Within r2SCAN+rVV10, Y<sub>Ba</sub> (site 1 of 2) in BaTiO<sub>3</sub> (C222<sub>1</sub>) (1 in 6) is found to have a cell spin magnetic moment of 0.938 Bohr magnetons and a highest spin moment of any atom of 0.273 Bohr magnetons.

S<sub>O</sub> (site 1 of 6) in CoI<sub>2</sub>O<sub>6</sub> (P2<sub>1</sub>) (1 in 24) was studied in r2SCAN+rVV10, where its cell spin magnetic moment equals 12 Bohr magnetons and its highest spin moment of any atom equals 2.637 Bohr magnetons.

Within HSE, Se substituting for P in NpP (Fm-3m) (12.5% Se) is found to have a cell spin magnetic moment of 29.09 Bohr magnetons and a highest spin moment of any atom of 3.212 Bohr magnetons.

Ir<sub>Zr</sub> in BaZrO<sub>3</sub> (I4/mcm) (1 in 6) was studied in Hartree-Fock (remark: doubtful), where its cell spin magnetic moment equals 1 Bohr magnetons and its highest spin moment of any atom equals 0.766 Bohr magnetons.

A zinc dopant on a boron site in beta-sodium borohydride (P4_2/nmc) (1 out of 8) was studied in HLE16, where its cell spin magnetic moment equals 0.999 Bohr magnetons and its highest spin moment of any atom equals 0.135 Bohr magnetons.

Within r2SCAN+D3(BJ)-ATM, neutral N<sub>i</sub> in HC<sub>2</sub>N<sub>3</sub> (Cmc2<sub>1</sub>) (48-atom cell) is found to have a cell spin magnetic moment of 1 Bohr magnetons and a highest spin moment of any atom of 0.275 Bohr magnetons.

Nb<sub>Si</sub> in wurtz-stannite Cu<sub>2</sub>CdSiS<sub>4</sub> (1 in 4) was studied in GGA-PBEsol, where its cell spin magnetic moment equals 1 Bohr magnetons and its highest spin moment of any atom equals 0.525 Bohr magnetons.

Mn<sub>Cd</sub> (site 4 of 7) in Cd<sub>7</sub>SSe<sub>2</sub>Te<sub>4</sub> (Cm) (1 in 14) was studied in r2SCAN+rVV10, where its cell spin magnetic moment equals 5 Bohr magnetons and its highest spin moment of any atom equals 4.418 Bohr magnetons.

Within r²SCAN, a neutral S vacancy in KFeSSe (P2) (32-atom cell) is found to have a cell spin magnetic moment of 0.000 Bohr magnetons and a highest spin moment of any atom of 3.381 Bohr magnetons.

Sb<sub>Se</sub> (site 5 of 5) in Ga<sub>8</sub>Te<sub>3</sub>Se<sub>5</sub> (P3m1) (6.67% Sb) was studied in HSE (remark: doubtful), where its cell spin magnetic moment equals 0.500 Bohr magnetons and its highest spin moment of any atom equals 0.136 Bohr magnetons.

Within r2SCAN+D3(BJ), Mo<sub>Cu</sub> in CuBS<sub>2</sub> (I-42d) (1 in 10) is found to have a cell spin magnetic moment of 1 Bohr magnetons and a highest spin moment of any atom of 0.428 Bohr magnetons.

Cl<sub>O</sub> (site 3 of 5) in ZnMoO<sub>4</sub> (C2/m) (1 in 16) was studied in r²SCAN, where its cell spin magnetic moment equals 1 Bohr magnetons.

Within LDA, a neutral Sc vacancy (site 2 of 2) in YScO3 (R3) (30-atom cell) is found to have a cell spin magnetic moment of 3 Bohr magnetons and a highest spin moment of any atom of 0.683 Bohr magnetons.

Neutral V<sub>Ni</sub> in Ru<sub>2</sub>CoNi<sub>2</sub>Al<sub>5</sub> (P4/mmm) (40-atom cell) was studied in optPBE-vdW (remark: doubtful), where its cell spin magnetic moment equals 1.696 Bohr magnetons.

Neutral Sn<sub>Se</sub> (next to 3 Ca, 1 Mn and 2 Sn) in Ca<sub>2</sub>MnSnSe<sub>4</sub> (P2/m) (32-atom cell) was studied in r2SCAN+rVV10 (remark: doubtful: the run may have ended in a false, metastable or unconverged electronic or spin state), where its cell spin magnetic moment equals 22 Bohr magnetons.

Neutral Pb<sub>S</sub> in MgPbSSe (P2/m) (32-atom cell) was studied in r²SCAN, where its cell spin magnetic moment equals 2 Bohr magnetons and its highest spin moment of any atom equals 0.551 Bohr magnetons.

C substituting for N (site 4 of 4) in In3AlN4 (Pc) (1 in 16) was studied in GGA-PBEsol (remark: doubtful: the moment doesn't fit the electron count, so bands are partly filled on this k-mesh), where its cell spin magnetic moment equals 0.850 Bohr magnetons and its highest spin moment of any atom equals 0.240 Bohr magnetons.

Ni<sub>Ge</sub> in beta-Ge<sub>3</sub>N<sub>4</sub> (P6<sub>3</sub>/m) (1 in 18) was studied in PBEsol+SOC (remark: doubtful: the moment doesn't fit the electron count, so bands are partly filled on this k-mesh), where its cell spin magnetic moment equals 3.82 Bohr magnetons, its highest spin moment of any atom equals 1.664 Bohr magnetons and its maximum on-site orbital magnetic moment (absolute value) equals 0.089 Bohr magnetons.

Within r2SCAN+rVV10, Ti<sub>Al</sub> in Sr<sub>3</sub>Al<sub>2</sub>As<sub>4</sub> (C2/c) (1 in 8) is found to have a cell spin magnetic moment of 1 Bohr magnetons and a highest spin moment of any atom of 0.754 Bohr magnetons.

Within BEEF-vdW, Rb<sub>Sr</sub> (10-fold site) in Sr<sub>3</sub>TiO<sub>5</sub> (I4/mcm) (1 in 12) is found to have a cell spin magnetic moment of 1.002 Bohr magnetons and a highest spin moment of any atom of 0.225 Bohr magnetons.

Within HSE, Cl<sub>O</sub> (next to 4 Gd) in pyrochlore Gd<sub>2</sub>Sn<sub>2</sub>O<sub>7</sub> (1 in 28) (remark: doubtful) is found to have a cell spin magnetic moment of 56.5 Bohr magnetons and a highest spin moment of any atom of 6.861 Bohr magnetons.

Within TM, Hg<sub>Cu</sub> in CaCu<sub>2</sub>O<sub>4</sub> (Pmna) (1 in 8) is found to have a cell spin magnetic moment of 1 Bohr magnetons and a highest spin moment of any atom of 0.157 Bohr magnetons.

Rh substituting for Se (site 1 of 2) in ε-InSe (P-6m2) (1 in 16) was studied in LDA (remark: doubtful), where its cell spin magnetic moment equals 0.145 Bohr magnetons and its highest spin moment of any atom equals 0.013 Bohr magnetons.

Cl substituting for O (next to 2 Hf and 1 Ti) in HfTiO4 (P-421m) (1 in 16) was studied in AM05, where its cell spin magnetic moment equals 1 Bohr magnetons and its highest spin moment of any atom equals 0.348 Bohr magnetons.